| Crystal | System | Method | Remark | Result |
|---|---|---|---|---|
| hydroxylated monoclinic HfO2(-111), with 2.3 terminal OH and 2.3 bridging OH per nm² | reaction [C4H9S]* + MoO2Cl2 → Cl* + [C4H9S]MoO2Cl at a full inhibitor layer of butanethiol (bound by BuSH + OH* → C4H9S* + H2O; 3.8 per nm²), 1.31 nm² cell, gas at 10 Pa | transition-state theory on HSE06-D3(BJ)//r2SCAN+rVV10 | not checked against measurements; in the adsorbed product the ligand only bridges to the surface; with estimated vibrations | Arrhenius activation energy of desorption of the gaseous product (400 °C) 1.83 eV; log10 of the rate constant of desorption of the gaseous product in s⁻¹ (400 °C) 4.9 |
| methylated amorphous SiO2 with 2.8 Si-CH3/nm² and 1.4 OH/nm² (model of SiOCH) | reaction Mo(PhEt)2 → Mo(PhEt)* + PhEt (Mo(PhEt)2 = bis(ethylbenzene)molybdenum), 1.45 nm² cell, gas at 10 Pa | transition-state theory on HSE06-D3(BJ)//r2SCAN+rVV10 | not checked against measurements; one patch of a glass that a learned potential made; the slab may have a lower form | Arrhenius activation energy of desorption of the gaseous product (250 °C) 0.68 eV; log10 of the rate constant of desorption of the gaseous product in s⁻¹ (250 °C) 11.2 |